First-principles data

Calculations on WTi5Al2 (space group P-4m2) with DFT (PBEsol) yield a magnetic moment of 0.00 μ_B/atom.
Calculations on Fe2PtMnNi4 (space group P4/mmm) with PBEsol+SOC yield a magnetic moment of 1.38 μ_B/atom.
With DFT (PBEsol), we obtain for Na2PbMnP2O8 (space group P-3m1) a magnetic moment of 0.36 μ_B/atom.
With r2SCAN meta-GGA, we obtain for RuPt2AgCu4 (space group R-3m) (+1% biaxial strain in the (11-20) plane) a magnetic moment of 0.29 μ_B/atom.
With DFT (PBEsol), we obtain for GaCoF6 (space group R-3) (at a pressure of 7.5 GPa) a magnetic moment of 0.50 μ_B/atom.
Calculations on SrMg2NiF8 (space group P2/m) (spins up-up-down) with mTASK yield a magnetic moment of 0.06 μ_B/atom.
With vdW-DF-cx, we obtain for CrPd9Ag2 (space group P4/mmm) (ferromagnetic configuration) (remark: doubtful) a magnetic moment of 0.25 μ_B/atom.
With HSE06 hybrid DFT, we obtain for In2MnZnF6 (space group Fm-3m) (-3% uniaxial deformation along [110]) a magnetic moment of 0.50 μ_B/atom.
With r²SCAN+rVV10, we obtain for RuCo3CuAl3 (space group P4mm) a magnetic moment of 0.54 μ_B/atom.
With DFT (PBEsol), we obtain for HfMn2Ni9 (space group I4/mmm) (I4/mmm ordered phase, 67% dissimilar pairs) a magnetic moment of 0.72 μ_B/atom.
Calculations on TaCrIr6 (space group P4/mmm) with MS0 yield a magnetic moment of 0.20 μ_B/atom.
Calculations on C14H22CuN4 (space group P-1) with HSE06+D3(BJ) (remark: doubtful: the cell isn't fully relaxed) yield a magnetic moment of 0.02 μ_B/atom.
With DFT-LDA, we obtain for RuFeCoGa (space group F-43m) a magnetic moment of 1.06 μ_B/atom.
With DFT (PBEsol), we obtain for CsUAuS3 (space group Cmcm) a magnetic moment of 0.33 μ_B/atom.
With vdW-DF, we obtain for MgCoFe2B (space group P4/mmm) a magnetic moment of 0.82 μ_B/atom.
With r2SCAN meta-GGA, we obtain for Fe2PtNi9 (space group P4/mmm) a magnetic moment of 1.08 μ_B/atom.
Calculations on ScMn2Al5 (space group I4/mmm) (biaxially strained by +1.6% in the (001) plane) with PBEsol+SOC yield a magnetic moment of 0.00 μ_B/atom.
With HSE03, we obtain for FeSnAl (space group I4mm) (cell parameters taken from FeGaAl) a magnetic moment of 0.33 μ_B/atom.
With HSE06 hybrid DFT, we obtain for Co9AgCu2 (space group P-1) (-1% biaxial strain in the (001) plane) a magnetic moment of 1.50 μ_B/atom.
With rVV10, we obtain for C2H8MnN2O4Te2 (space group P21/c) (at a pressure of 8 GPa) a magnetic moment of 0.26 μ_B/atom.
Calculations on V2FeNi3 (space group P4/mmm) with DFT-LDA yield a magnetic moment of 0.48 μ_B/atom.
Calculations on MnSnNi6 (space group P4/mmm) with rSCAN yield a magnetic moment of 0.72 μ_B/atom.
Calculations on ordered FeW0.5Mo0.5S4 (space group Imm2) with r²SCAN+D3(BJ) yield a magnetic moment of 0.32 μ_B/atom.
Calculations on SrEu4Ag5 (space group P4/mmm) with r2SCAN meta-GGA yield a magnetic moment of 2.97 μ_B/atom.
Calculations on UNi4In (space group F-43m) with PBEsol+SOC yield a magnetic moment of 0.01 μ_B/atom.
With PBE+U, we obtain for KNiSO4 (space group C2/m) a magnetic moment of 0.00 μ_B/atom.
Calculations on MnSn2O2Cl2 (space group C2/m) (parallel (FM) spin order) with DFT-LDA yield a magnetic moment of 0.71 μ_B/atom.
Calculations on Mn4Pt2CuAg (space group C222) with AM05 yield a magnetic moment of 0.03 μ_B/atom.
With DFT-LDA, we obtain for VMn2Sn (space group P4/mmm) (remark: doubtful) a magnetic moment of 0.57 μ_B/atom.
With DFT (PBEsol), we obtain for FeNi4PdSb (space group P4/mmm) a magnetic moment of 0.00 μ_B/atom.
Calculations on Fe13Ge3 (space group Pm-3m) (+3% uniaxial deformation along [111], cell otherwise fixed) with r2SCAN meta-GGA yield a magnetic moment of 2.00 μ_B/atom.
Calculations on Y2Mo2O7 (space group Fd-3m) (at a pressure of 15 GPa) with HSE06 hybrid DFT yield a magnetic moment of 0.36 μ_B/atom.